Computed values

DFT-r2SCAN gives trigonal AuCuP2Zr (No. 156) a formation energy of -0.59 eV/atom. r2SCANh gives cubic ordered Mg0.25Hg0.75Te (No. 215) a formation energy of -0.45 eV/atom. HSE06+D3 gives orthorhombic Al2CsCuTe6Zn2 (No. 20) a formation energy of -0.59 eV/atom. DFT-r2SCAN gives rhombohedral Ge3KSn2 (No. 166) a formation energy of -0.03 eV/atom.